DFT results

Compound	Case	Method	Remark	Result
gaseous ZrCl3(dmp)	name: trichloro(3-dimethylaminopropyl)zirconium	ωB97X-D3(BJ)	-	zero-point energy 4.719 eV
gaseous GeCl2Br⁺	singlet, cation of: bromodichlorogermyl radical	ωB97X-D3(BJ)	-	zero-point energy 0.113 eV
gaseous RuCp(allyl)(CO)	name: (allyl)(carbonyl)(cyclopentadienyl)ruthenium	ωB97X-D3(BJ)	-	zero-point energy 4.541 eV
gaseous iPr⁺	singlet, cation of: isopropyl radical	ωB97X-D3(BJ)	-	zero-point energy 2.420 eV
gaseous CH3I⁻	doublet, in loosely held pieces, anion of: iodomethane	ωB97X-D3(BJ)	-	zero-point energy 0.833 eV; lowest harmonic wavenumber ν̃_min 75 cm⁻¹; largest harmonic wavenumber 3285 cm⁻¹
gaseous Rh(NH2)3⁺	doublet, cation of: triamidorhodium	ωB97X-D3(BJ)	-	zero-point energy 2.149 eV
gaseous Si2H5(NiPr2)⁻	doublet, anion of: (diisopropylamino)disilane	ωB97X-D3(BJ)	the ion is at best metastable	zero-point energy 6.381 eV
gaseous CH2=CF⁻	singlet, anion of: 1-fluorovinyl radical	ωB97X-D3(BJ)	-	zero-point energy 0.801 eV; lowest harmonic wavenumber ν̃_min 500 cm⁻¹; largest harmonic wavenumber 3174 cm⁻¹
gaseous MoCp(allyl)(CO)2⁺	doublet, cation of: (allyl)dicarbonyl(cyclopentadienyl)molybdenum	ωB97X-D3(BJ)	-	zero-point energy 4.763 eV
gaseous TaO(OH)	name: hydroxooxotantalum	ωB97X-D3(BJ)	-	zero-point energy 0.430 eV
gaseous BMeBr⁻	singlet, anion of: bromo(methyl)boron	ωB97X-D3(BJ)	-	zero-point energy 1.021 eV; lowest harmonic wavenumber ν̃_min 108 cm⁻¹; largest harmonic wavenumber 3088 cm⁻¹
gaseous TaOCl3	name: trichlorooxotantalum	ωB97X-D3(BJ)	-	zero-point energy 0.193 eV; lowest harmonic wavenumber ν̃_min 106 cm⁻¹; largest harmonic wavenumber 1053 cm⁻¹
gaseous HfF4(NH3)	name: amminetetrafluorohafnium	ωB97X-D3(BJ)	-	zero-point energy 1.263 eV
gaseous GeH	name: germylidyne radical	ωB97X-D3(BJ)	-	zero-point energy 0.121 eV; ω_harm 1946 cm⁻¹
gaseous AlH2Et⁻	doublet, anion of: ethyldihydridoaluminium	ωB97X-D3(BJ)	-	zero-point energy 2.061 eV
gaseous Ru(cod)	name: (1,5-cyclooctadiene)ruthenium	ωB97X-D3(BJ)	-	zero-point energy 4.981 eV